Task: estimate the r2SCAN+rVV10 result for C12H14Br2I4N2Pb (P21/c).
Answer: electrons per atom (filled shells, Br 4p) 5.0 and band centre from the valence band top (filled shells, Br 4p) -2.68 eV

Q: What does r2SCAN meta-GGA give for Zr32C31 (Pm-3m)?
A: The electrons per atom (filled shells, Zr 4d) is 2.7, the electrons per atom (filled shells, C 2p) is 3.3 and the band centre from the Fermi level (filled shells, C 2p) is -2.63 eV.